Compound	Space group	System	Functional	Result
barium manganese iron arsenide (BaMnFeAs2)	I-4m2	(100) surface plane, 3.9 Å thick	r2SCAN	surface energy γ 0.71 J m⁻²
lithium lead oxide (Li2PbO3)	-	film, in (010) orientation,, t ≈ 14 Å, outermost Pb atoms replaced with Cr	HSE06	computed smallest valence-to-conduction band gap at the same k-point 2.486 eV